Simulation summary

Compound	Symmetry	Case	Method	Remark	Result	experiment
monoclinic Ba2BiOPZn2	Cm	-	r2SCAN0	-	calculated smallest direct gap 1.650 eV	-
orthorhombic NO2SrTa	Ima2	-	LDA	-	calculated smallest direct gap 0.891 eV	NO2SrTa (I4/mcm): band gap = 2.1 eV
cubic BiRhSe	P2_13	at 3 GPa	HSE06	-	calculated smallest direct gap 1.087 eV; median energy of the optical transitions 2.925 eV	-
monoclinic ordered FeTe0.5Se0.5S	Pm	at 8 GPa	HSE06	doubtful	calculated smallest direct gap 0.652 eV	-
In2Ga2P2AsSb	C2	-	sX-LDA	-	calculated smallest direct gap 0.534 eV	-
triclinic C14H18Br2At2N2	P-1	at 3 GPa	r2SCAN0	-	calculated smallest direct gap 3.964 eV	-
C3H9ClSi	P21/m	+1.8% shear strain between [001] and [010]	HSE06+D3	-	calculated smallest direct gap 7.237 eV; energy relative to the unstrained cell 0.032 meV/atom; shear stress 0.065 GPa	-
trigonal MgPbSnTe3	P3m1	-3% uniaxial strain along [0001]	HSE06	-	calculated smallest direct gap 0.827 eV; energy relative to the unstrained cell 4.120 meV/atom; uniaxial stress, positive in tension -1.393 GPa	-
CaAg2SnTe4	I-42m	-	DD-RSH-CAM	-	calculated smallest direct gap 1.496 eV	-
triclinic C18H12N2S2	P-1	-	HISS	-	calculated smallest direct gap 1.405 eV; hole mass (harmonic mean over directions) 1.419 m_e	-
tetragonal ordered Cd0.6Hg0.4S0.6Te0.4	I-4m2	+1.2% uniaxial strain along [001]	HSE06	-	calculated smallest direct gap 0.682 eV; energy relative to the unstrained cell 0.318 meV/atom; uniaxial stress, positive in tension 0.322 GPa	-
monoclinic Ba2OPSbZn2	Cm	-	SCAN	-	calculated smallest direct gap 0.581 eV	-
tetragonal calcium titanate	-	+2.4% uniaxial strain along [100]	PBE0	-	calculated smallest direct gap 4.510 eV	unstrained CaTiO3 (orthorhombic perovskite, Pnma): smallest direct gap = 3.5 eV (Gamma-Gamma, approximate)
TaMoReSe6	Cm	+2.25% shear strain between [001] and [010]	HSE06+D3(BJ)	-	calculated smallest direct gap 1.393 eV	-
BeCdZnSe3	Imm2	-3.6% uniaxial strain along [010]	mBEEF	-	calculated smallest direct gap 1.915 eV	-
ordered AlSe0.5S0.5	-	freestanding sheet, on the lattice of Ga2SeS	HSE06@PBE	-	calculated smallest direct gap 3.448 eV	-
HfO2	Pca21	-	HSE06	-	calculated smallest direct gap 6.351 eV	HfO2 (phase not stated): smallest direct gap = 5.9 eV
trigonal zinc sulphide (ZnS)	P3m1	-2.4% biaxial strain in the (11-20) plane	HSE06	-	calculated smallest direct gap 3.434 eV; hole mass (harmonic mean over directions) 0.432 m_e	ZnS (sphalerite, F-43m): band gap = 3.8 eV (p-type); unstrained ZnS (phase not stated): hole mass = 0.59 m_e
CdHgZn2S4	Pm	-	CAM-B3LYP	-	calculated smallest direct gap 4.708 eV	-
monoclinic FOP	P2_1	+3.6% uniaxial strain along [001], other dimensions held	HSE06+D3	-	calculated smallest direct gap 5.675 eV; hole mass (harmonic mean over directions) 1.281 m_e	-
Li4Pb2S5O	Cm	-	mBJ	-	calculated smallest direct gap 1.261 eV	-
tetragonal InOSe2Y	P4/nmm	-	LDA	-	calculated smallest direct gap 0.661 eV	-
tetragonal Al4As3GaN2	I-4m2	-	HSE06	-	calculated smallest direct gap 1.875 eV; shear modulus (Hill average) 58.55 GPa; Young's modulus (Hill average) 148.9 GPa; elastic constant C11 198.2 GPa; elastic constant C12 59.61 GPa; elastic constant C13 79.74 GPa	-
orthorhombic CaMgO6Sn2	Pmn2_1	-	MN15-L	-	calculated smallest direct gap 3.453 eV	-